DFT results

compound & case & theory & remark & 0 K thermochemical limit for the reaction [eV] \\
\hline
the gas-phase dissociative ionization e⁻ + VOF → VF⁺ + O + 2 e⁻ & - & PBE0-D3(BJ)//ωB97X-D3(BJ) & not checked against measurements & 13.63 \\
the gas-phase dissociative electron attachment e⁻ + TaEtCl4 → TaEtCl3⁻ + Cl & - & B2GP-PLYP-D3(BJ)//ωB97X-D3(BJ) & not checked against measurements; a ground state's spin is unsure & 2.68 \\
reaction WOBr(g) + e⁻ → WO⁻(g) + Br(g) & - & ωB97M-V//ωB97X-D3(BJ) & not checked against measurements & 2.72 \\
gas-phase ion-pair formation e⁻ + InCl2(OPh) → InCl2⁻ + OPh⁺ + e⁻ & - & r²SCAN-D4//ωB97X-D3(BJ) & not checked against measurements & 7.59 \\
reaction ZrH$_{2}$Cl(g) + e⁻ → ZrH$_{2}$⁻(g) + Cl(g) & - & ωB97M-V//ωB97X-D3(BJ) & not checked against measurements; a structure keeps a stray imaginary mode & 4.65 \\
ionizing collision of an electron with a free OCH$_{3}$ molecule producing HCHO + H⁺ + 2e & parent molecule: methoxy radical & PBE0-D3(BJ)//ωB97X-D3(BJ) & not checked against measurements & 14.70 \\
gas-phase ion-pair formation e⁻ + GaMe(SiMe3) → GaMe⁺ + SiMe3⁻ + e⁻ & - & CCSD(T)//ωB97X-D3(BJ) & not checked against measurements & 8.18 \\
I⁻ + SiBr$_{2}$I⁺ ion-pair channel of gas-phase SiBr$_{2}$I$_{2}$ under electron impact & - & ωB97M-V//ωB97X-D3(BJ) & not checked against measurements & 7.37 \\